Calculated properties

interstitial H in non-crystalline In-Zn oxide of metal ratio In:Zn = 2:1, 168-atom supercell, sample 4, EF at the CBM, referenced to ½H2 by HISS (remark: a learned potential made the glass; the activation energy is too high, to judge by measurements) → ΔEf(min) + ΔEm(long-range) for charge state +1 0.05 eV
reaction Ru(tmm)(CO)3* → Ru(CH2C(CH)CH2)(CO)3* + H* on Ru(0001) precovered with 7.5 NH per nm², 1.59 nm² cell, tmm: trimethylenemethane by r2SCAN+rVV10//rev-vdW-DF2 (remark: the same calculation in rev-vdW-DF2 missed its lab check on clean surfaces' barriers) → activation energy from the adsorbed reactant 0.47 eV, Ea,app (from the gas-phase reactant) -2.85 eV, coverage-induced shift of the transition-state energy from its clean-surface value, both relative to the gas phase 0.77 eV
a-Si3N4 with an areal density of 4.3 per nm² for NH2 and 4.3 per nm² for NH, reaction NH2* + toluidine → C7H8N* + NH3 (toluidine = p-toluidine), 1.16 nm² of surface per supercell by r2SCAN+rVV10 (remark: this method missed its lab check on barriers; crowded by its periodic images; its edge-sharing tetrahedra may be unusually reactive; one patch of a glass that a learned potential made; the slab has a lower form) → ETS − EIS, with the adsorbed state as initial state (IS) 1.84 eV, apparent activation energy relative to the separated reactants 0.92 eV
Ta in place of one Mo atom 2.3 Å below the Mo/Si-terminated tetragonal MoSi2(110) surface by r2SCAN+rVV10 on rescaled rev-vdW-DF2 geometries (remark: the same calculation in rev-vdW-DF2 missed its lab check on pure metals) → Ta-for-Mo substitution energy vs. solid tantalum and molybdenum 0.48 eV, segregation energy relative to the equivalent site 4.6 Å below the surface (negative if this site is favored) -0.01 eV
gas-phase reaction ReCl(CO)5 → ReCl(CO)4 + CO by ωB97M-V//PBE0-D3(BJ) (remark: not checked against measurements) → bond-breaking enthalpy at 298 K 120.6 kJ/mol, G(products) − G(reactants) at 298 K and 1 bar 73 kJ/mol, G(products) − G(reactants) at 500 K and 1 bar 40 kJ/mol, G(products) − G(reactants) at 700 K and 1 bar 7 kJ/mol
ZB AlN containing 25% calcium and 25% hafnium (cation basis), zero external stress, random alloy modelled by one Al24Ca12Hf12N48 SQS by DFT (r2SCAN) (remark: not checked against measurements) → relative energy (wurtzite phase = 0) 141.5 meV per formula unit
amorphous InGaZnO4 of low density (5.24 g/cm³), In atom (bonded to 5 O; to 6 O without the defect; 3.66 Å from the defect) at interstitial H (charge -1; as a hydroxyl; nearest metals Zn at 2.5 Å, In at 2.5 Å, In at 2.6 Å, Zn at 2.6 Å and In at 3.6 Å) by LAK on r2SCAN geometries (remark: such values missed their lab check, which had only other elements; a learned potential made the glass; metals trap two of the electrons, and in HSE06 such forms are almost never as stable as charge +1; includes a lasting rearrangement of the glass) → ¹¹⁵In quadrupolar coupling constant C_Q 213 MHz
short-circuited Pd/KNbO3/Pd heterostructure (tetragonal P4mm film, all layers (001)-oriented), 17 cation planes thick, ending in NbO2, fcc Pd strained to fit the film, abrupt single-domain model by PBEsol on r2SCAN+rVV10 geometries (remark: the same calculation in HSE06 missed its lab check; sensitive to the k-mesh; carriers spilled into the film in r2SCAN+rVV10, so barriers and fields reflect a pinned band edge, not the interface) → electron Schottky barrier height with polarization pointing away from the interface -0.11 eV, electron Schottky barrier height with polarization pointing toward the interface -0.45 eV, p-type SBH (polarization away from the interface) 1.66 eV, hole Schottky barrier height with polarization pointing toward the interface 2.00 eV
an isolated pair of neutral Hf and Au atoms, lowest electronic state found, relative to the separate atoms by scalar-relativistic Hartree-Fock (remark: not checked against measurements; lacks spin-orbit coupling, which matters here) → interatomic potential at 1.8 Å 8.623 eV, interatomic potential at 2 Å 2.986 eV, interatomic potential at 2.2 Å 0.358 eV
Σ5 (210) twin boundary in B20 CoSi by PBEsol + Landauer transport (remark: the same calculation in r2SCAN missed its lab check on pure metals' clean boundaries; sensitive to the cell, as the crystal has few channels; its magnetic state is unsure) → AR 32.2 fΩ m², average electron reflection coefficient 70.9 %, conductance per area from the Landauer formula 0.02198 ×10¹⁵ S/m²
B-Nb2O5, Cl_O center, 8f Wyckoff site, 2 Nb neighbours, mean distance 1.94 Å by r2SCAN with HSE06 band edges + a polaron self-interaction correction (remark: the host's gap is unsure; this method missed its lab check) → (0/1+) thermodynamic transition level above the valence band edge 3.50 eV, (0/1+) thermodynamic transition level below the conduction band edge 0.56 eV
the reaction MoF6* + BH2* → MoF5* + BH2F* on Mo(110) by harmonic transition-state theory on r2SCAN+rVV10//rev-vdW-DF2 (remark: the same calculation in rev-vdW-DF2 missed its lab check on barriers; an adsorbed state has a lower form, perhaps behind a barrier; the path may rise further; a lower minimum lies just before the saddle; only an estimate, as no saddle converged; further bonds break past the saddle) → common logarithm of the rate constant of the forward reaction in s⁻¹ per site, at 200 °C and unit coverages 11.4, common logarithm of the rate constant of the forward reaction in s⁻¹ per site, at 300 °C and unit coverages 11.6, common logarithm of the rate constant of the forward reaction in s⁻¹ per site, at 400 °C and unit coverages 11.8
wurtzite ZnO (P63mc), C on O's site by r2SCAN with HSE06 band edges (remark: the host's gap may be too narrow) → (0/1+) thermodynamic transition level above the valence band edge 1.35 eV, (0/1+) thermodynamic transition level below the conduction band edge 1.19 eV, (1−/0) thermodynamic transition level above the valence band edge 2.20 eV, (1−/0) thermodynamic transition level below the conduction band edge 0.34 eV
formation of the IrS⁺/S⁻ ion pair in electron collisions with free IrS2 molecules by CCSD(T)//ωB97X-D3(BJ) (remark: not checked against measurements; some of this molecule's thresholds have a large triples correction) → thermochemical threshold at 0 K 10.89 eV
tetragonal Hf2Si (I4/mcm, tetragonal), Hf_Si center by DFT (r2SCAN) → defect relaxation volume (96-site supercell) 11.2 Å^3
gas-phase dissociative electron attachment e⁻ + Bi(OMe) → Bi + OCH3⁻ by r2SCAN-D4//ωB97X-D3(BJ) (remark: not checked against measurements) → thermochemical threshold at 0 K 0.70 eV
Y–Gd co-doped polar o-phase Hf0.5Zr0.5O2 (Pca2_1) with Y on 6.25% and Gd on 6.25% of cation sites, compensated by vacancies on 3.12% of O sites, zero external stress, random alloy modelled by one Hf14Zr14Y2Gd2O62 SQS by DFT (r2SCAN) → average clamped static dielectric constant 24.4, static dielectric tensor component ε11 at fixed strain, with 1 along the long axis a 20.8, ε22^S (static) 24.8, static dielectric constant along the polar c axis at fixed strain 27.7
surface-hydroxylated (0001) α-Al2O3 (areal density of bridging OH = 15.3 nm⁻²), Cl atom (in Cl3Ti; bonded to Ti; accepting an H bond from O; Cl-Ti 2.34 Å) of the adsorbed product of the step O-H* + TiCl4 → O-TiCl3* + HCl, surface concentration Γ = 0.73 nm⁻² by PBEsol ΔSCF on r2SCAN+rVV10 geometries (remark: its lab check passed, but had no case like this; the product may have lower forms) → Cl 2p3/2 core ionization energy (relative to the vacuum level of the surface with no adsorbate, calibrated using one experimental peak) 202.08 eV
organosilicate glass (SiCOH) with one methyl group to three Si (modelled as Si30C10O55H30), reaction Si-O + H2O → Si-OH + H-O of one molecule with one Si-O bond, at one 1.62 Å bond picked as typical, with the attacked Si bonded to 4 O, and the leaving O to 2 Si at an angle of 132° to the bond, with the molecule beside it, before it reacts by r2SCAN+rVV10 (remark: the glass is a bond-switching model) → QTAIM charge of the attacked Si center 3.27 e, leaving O Bader charge -1.63 e, partial charge (Bader) on the molecule's O -1.26 e, Bader effective charge of the H atom that undergoes transfer 0.62 e
gaseous ZnEt2(AsH3), name: (arsine)diethylzinc by B2GP-PLYP-D3(BJ)//ωB97X-D3(BJ) (remark: not checked against measurements) → vertical IE 8.23 eV, adiabatic ionization energy 7.49 eV
orthorhombic Cs2Cu5Se4 (Cmcm, orthorhombic), geometry optimized at the r²SCAN level, axis convention a < c < b by r2SCAN + SOC → G/A (ballistic) across (111) 0.254 ×10¹⁵ S/m²
amorphous ternary oxide containing indium and zinc in a mole ratio of 1 to 3, O atom (bonded to 2 In and 2 Zn; 3.15 Å from the defect) at interstitial H (charge -1; as H on metal; nearest metals Zn at 1.7 Å, Zn at 1.7 Å, In at 2.6 Å, Zn at 2.8 Å and Zn at 3.0 Å) by DFT (r2SCAN) (remark: not checked against measurements; a learned potential made the glass; usually not the lowest form at this charge; includes a lasting rearrangement of the glass; without the cell's charged background, about 0.2 eV higher per unit of positive charge; with the core hole its sign may differ) → initial-state ΔBE(O 1s) vs. the O mean in the defect-free film -0.24 eV, initial-state chemical shift of the O 1s XPS binding energy from the same atom's defect-free value 0.05 eV
bare Cu(111), MoO2Cl2 adsorbed on a full inhibitor layer of ethanol (bound by EtOH → C2H5O* + ½ H2; 4.7 per nm²), 1.48 nm² cell by r2SCAN+rVV10 (remark: not checked against measurements; the inhibitors move aside, over an unknown barrier) → non-dissociative adsorption energy (negative if bound) -2.03 eV
clean, 2×1-reconstructed (001) face of germanium, band of the twist of SiH2 bonded to Ge and Si (mixed with the rock of SiH3 bonded to Si; wag of SiH2 bonded to Ge and Si; one mode per cell) at the reacting site after the step Si2H6(g) → Si2H5* + H* (at neighbouring atoms of two dimers in one row (bare Ge and bare Ge)), computational cell 2.6 nm² in area by r2SCAN+rVV10 (remark: not checked against measurements; this method's intensities are noisy on Si and Ge, and weak ones by twofold or more; the product may have lower forms) → per-cell infrared absorption intensity for light polarized normal to the surface 4.4 km/mol
the gas-phase dissociative electron attachment e⁻ + InCl(NH2)2 → InCl(NH2) + NH2⁻ by r2SCAN-D4//ωB97X-D3(BJ) (remark: not checked against measurements) → thermochemical threshold at 0 K 2.19 eV
gaseous Ge(SMe)4, name: tetrakis(methanethiolato)germane by ωB97X-D3(BJ) → Hirshfeld charge q(Ge) 0.28 e, Hirshfeld charge on each methanethiolato ligand -0.07 e
WO3 (P21/c), Ti on W's site by r2SCAN with HSE06 band edges (remark: less sure for a partly filled d or f shell; the host's gap is unsure; this method missed its lab check) → (1+/2+) thermodynamic transition level above the valence band edge 0.87 eV, (1+/2+) thermodynamic transition level below the conduction band edge 2.23 eV
the reaction Al(C2H5)3* → Al(C2H5)2* + C2H5* on Al-terminated θ-CuAl2(001) precovered with 8.2 Cl per nm², 1.46 nm² cell by RPBE//rev-vdW-DF2 (remark: the surface itself rearranges; any barrier to entering the layer is left out) → Ea,app (from the gas-phase reactant) 1.32 eV
transition structure for the gas-phase conversion of MoCl5 and SiH(NH2)3 into MoHCl4 and SiCl(NH2)3, doublet path; second reactant: a molecular model of a hydride on nitride; surface modeled: silicon nitride by ωB97X-D3(BJ) → bond-forming Si···Cl distance 2.55 Å, Mayer bond order (MBO) of the Si–Cl bond being formed 0.40
orthorhombic HfZrO4 (Cmmm, orthorhombic), W_i center by DFT (r2SCAN) → minimum W–O interatomic distance in charge state +6 1.88 Å, minimum W–O interatomic distance in charge state +5 1.92 Å, minimum W–O interatomic distance in charge state +2 2.08 Å, minimum W–O interatomic distance in charge state +1 2.15 Å, minimum W–O interatomic distance in charge state 0 2.15 Å, minimum W–O interatomic distance in charge state -2 2.12 Å
gaseous Co(OH)2, name: dihydroxocobalt by ωB97X-D3(BJ) → Hirshfeld charge q(Co) 0.51 e, net charge of each hydroxo group from Hirshfeld population analysis -0.26 e, Hirshfeld spin population on the Co atom 2.68, Hirshfeld Nα − Nβ for each hydroxo ligand 0.16
gas-phase reaction RuF5 → RuF4 + F by optB88-vdW//PBE0-D3(BJ) (remark: not checked against measurements) → molar reaction enthalpy at 298 K 328.4 kJ/mol